Simulation summary

We ran r2SCAN on YOF (F-43m) (in the LaOF lattice) and found that its minimum optical phonon frequency ω_min at the Γ point (imaginary modes negative) is 117.2 cm^-1.